DFT results

tetragonal GaAl₄N₅ (I4/m)
functional: r2SCAN+D4
formation energy: -1.32 eV per atom

orthorhombic NbMo₄Si (Amm2)
functional: GGA-PBEsol
density of states within about 0.4 eV of the Fermi level: 0.769 states/eV per atom
shear modulus (Hill average): 76.93 GPa
Young's modulus (Hill average): 209.0 GPa
highest zone-centre vibration of the computed cell: 308.4 cm⁻¹
energy of mixing from Nb5Si and Mo5Si in the Cmmm structure: -25.12 meV/atom
Poisson's ratio (Hill average): 0.359

InAl3P2Sb2 (Cm), +2% biaxial strain in the (001) plane, other dimensions held
functional: GGA-PBEsol
remark: without LO-TO splitting
highest zone-center phonon frequency: 399 cm⁻¹

monoclinic CaZn₂H₃O₃F₃ (Cm)
functional: GGA-PBEsol
highest zone-centre vibration of the computed cell: 3259 cm⁻¹
energy of mixing from CaHOF and ZnHOF in the R3m structure: 2.783 meV/atom

Sn5GeSe6 (C2/m)
functional: r²SCAN
volume: 26.5 Å³ per atom

orthorhombic TiAuAl (Immm)
functional: PET-OMAD-S (machine-learned potential)
remark: without LO-TO splitting
highest zone-center phonon frequency: 355 cm⁻¹

orthorhombic RhPtAl₂ (Pmmm)
functional: GGA-PBEsol
bulk modulus: 208 GPa

orthorhombic CsHO (Cmc2₁)
functional: LDA
mean electronic relative permittivity: 3.131
long-wavelength refractive index (mean over directions): 1.769

hexagonal GdHBr₂ (P6₃/mmc)
functional: r2SCAN+D3(BJ)
bulk modulus: 28 GPa

rhombohedral PdPt₂Sb₂ (R-3m), +2% [1-100] uniaxial strain
functional: PET-OMat-S (machine-learned potential)
energy relative to the unstrained cell: 1.182 meV/atom
uniaxial stress, positive in tension: 0.999 GPa

tetragonal BaZn₂GeSi (I4mm)
functional: r²SCAN
volume: 21.0 Å³ per atom

Lu2GaTe (R-3m)
functional: GGA-PBEsol
bulk modulus: 67 GPa

HfW2TiSi4 (Pm)
functional: r²SCAN
remark: doubtful
electron-phonon coupling constant λ: 0.202
electrons' mean free path at 300 K: 8.645 nm

orthorhombic Ta₃MoSiP₃ (Amm2)
functional: r2SCAN+D3(BJ)-ATM
theoretical band gap: 0.00 eV

monoclinic SrYO₄ (Cm)
functional: PBEsol+SOC
remark: doubtful: a missing or small moment may come from starting with too little spin, or none
density of states within about 0.2 eV of the Fermi level: 0.977 states/eV per atom

rhombohedral YAgOS (R-3m)
functional: SevenNet-l3i5 (machine-learned potential)
formation energy: -1.93 eV per atom

Li2HfI6 (R-3)
functional: rVV10
formation energy: -1.40 eV per atom

triclinic Cu₂InAlSeS₃ (P1)
functional: LDA
hole mass (harmonic mean over directions): 0.374 m_e

BaO (P63/mmc), started as wurtzite
functional: LDA
theoretical band gap: 2.04 eV
experimental value: BaO (Fm-3m): band gap 4.2 eV (single crystal)

Ag5Al3 (P4/mmm)
functional: GGA-PBEsol
lowest optical phonon at the zone centre (negative if imaginary): 70.18 cm⁻¹

rhombohedral Te₂P₂Se (R-3m)
functional: HSE06+D3
theoretical band gap: 0.54 eV

tetragonal Ba₂MgS₂Br₂ (I4/mmm)
functional: GGA-PBEsol
mean electronic relative permittivity: 4.454
long-wavelength refractive index (mean over directions): 2.110
birefringence (extraordinary less ordinary index): -0.025

Mg4ZnO5 (Immm)
functional: WC
remark: doubtful: it includes the strain energy of another functional's geometry
formation energy: -2.50 eV per atom

cubic Hf₂MnRu (Fm-3m)
functional: PET-OMat-S (machine-learned potential)
volume: 16.5 Å³ per atom